DFT-r2SCAN predicts that orthorhombic Fe₂Pd₃ (space group Cmcm) has a cell volume per atom of 14.2 A^3/atom.

DFT-r2SCAN predicts that monoclinic CaMg₃Nb₅ (space group C2/m) has a cell volume per atom of 21.9 A^3/atom.

r2SCAN+rVV10 gives monoclinic Mg₂HfAs (space group P2/m) a cell volume per atom of 21.1 A^3/atom.

r2SCAN+rVV10 predicts that trigonal NiGa₂Sb₃ (space group P3m1) has a cell volume per atom of 24.6 A^3/atom.

r2SCAN+U gives orthorhombic Ni₃MnFe₂O₈ (space group Imma) a cell volume per atom of 10.2 A^3/atom.

DFT-HSE06 predicts that monoclinic BeMnAl₂O₆ (space group P2₁/c) has a cell volume per atom of 8.4 A^3/atom.

DFT-r2SCAN gives NiIn2 (space group Fm-3m) a cell volume per atom of 19.5 A^3/atom.

DFT-r2SCAN predicts that monoclinic Ac₂SiO₅ (space group P2₁/c) has a cell volume per atom of 16.0 A^3/atom.